First-principles data

Nb3Au [Pm-3n, no. 223] by OFR2 => DOS within ~0.4 eV of E_F 1.186 states/eV per atom
O1-NiO2 [P-3m1], Co substituting for Ni, 1 in 9 by GGA-PBEsol => total magnetization of the cell 1 μ_B, maximum spin magnetic moment on a single atom 0.697 μ_B
SrAu2Zn2 [I4/mmm, no. 139] by r2SCAN+SOC => ΔE_f -0.57 eV/atom
AlVO3 [C2/m, no. 12] by TASK => maximum spin magnetic moment on a single atom 2.021 μ_B
CaAuAl [P4/nmm, no. 129], (100) face, t_film = 10.7 Å by GGA-PBEsol => DOS within ~0.2 eV of E_F 0.624 states/eV per atom
Mg2MnSe3 [Imm2, no. 44], (100) face, t_film = 8.4 Å by HSE12 (remark: not the ground state) => ionisation energy 6.61 eV
PtAu2 [P-3m1, no. 164], neutral missing Pt atom, 27-site supercell, μ_Pt at the Pt-rich limit by MACE-MPA-0 (machine-learned potential) => formation enthalpy 0.98 eV
Ag2ClF2 [Fddd, no. 70], (001) face, t_film = 9.5 Å by DFT-LDA => DOS within ~0.2 eV of E_F 0.632 states/eV per atom
La2CuPd5Al [Cm, no. 8] by GGA-PBEsol => DOS within ~0.4 eV of E_F 0.439 states/eV per atom
HfCoAl [P-62m, no. 189], (10-10) face, t_film = 11.8 Å by GGA-PBEsol => E_vac − E_F 4.09 eV
Ca2MgSbBi [Cmc21, no. 36], (100) face, t_film = 9.4 Å by optB88-vdW => calculated E_gap 0.53 eV
CdSnO3 [R3c, no. 161] by GGA-PBEsol => bulk elastic modulus 163 GPa [measured: CdSnO3 (phase not stated): bulk modulus 185 GPa]
Cs4CrTe4 [I-42m], (110) surface, 5.3 Å film by HSE (remark: doubtful: the step to a band edge, which was taken from another method's bands, may not hold here) => calculated E_gap 0.98 eV
FeRh3Al2 [P4/mmm, no. 123], Fe-site Ni, 1 of 4 replaced by DFT-LDA => DOS within ~0.4 eV of E_F 0.584 states/eV per atom, spin polarization P close to the Fermi level -42.71 %, total magnetization of the cell 13.46 μ_B, maximum spin magnetic moment on a single atom 3.071 μ_B
ordered GaTe0.625Se0.375 [Pm, no. 6] by PET-OMAD-S+D3(BJ) (machine-learned potential) => ΔE_f -0.34 eV/atom
TaNb2Ir [P42/mmc, no. 131], neutral N interstitial defect, 32-atom simulation cell, with respect to the elemental phases by GAM (remark: doubtful: it includes the strain energy of another functional's geometry) => formation enthalpy 1.73 eV
Bi2VSbO8 [I-4, no. 82] by HSEsol+SOC => polycrystalline shear wave velocity 1.893 km/s, Debye temperature from elastic constants 272.9 K
Hf3VSe6Te2 [Pm, no. 6] by r2SCAN+D3(BJ) => magnetic moment per atom 0.11 μB per atom
CaMg5Se6 [C2/m], neutral Ca-on-Mg antisite (site 2 of 3), 36-atom cell by HSE => calculated widest band gap in the vicinity of the Fermi level 3.192 eV, calculated E_gap (HOMO-LUMO) 3.192 eV
Pd3Ge [Pnma, no. 62], (010) face, t_film = 7.8 Å by r2SCAN+SOC (remark: doubtful: it includes the strain energy of another functional's geometry) => surface energy γ 1.63 J/m2
TaW2MoN4 [P-6m2, no. 187] by GGA-PBEsol => min. optical phonon freq. at Γ (imag. as negative) 93.55 cm⁻¹
ZrNbNiP [P21/m, no. 11] by r²SCAN => DOS within ~0.2 eV of E_F 0.740 states/eV per atom
Au4Cu [I4/mmm, no. 139], (101) face, t_film = 5.7 Å by GGA-PBEsol => DOS within ~0.2 eV of E_F 0.302 states/eV per atom
CaZnPtGe2 [I-4m2, no. 119], Ca-site Cd, 1 of 5 replaced by PET-OMAD-S (machine-learned potential) => substitution energy 2.63 eV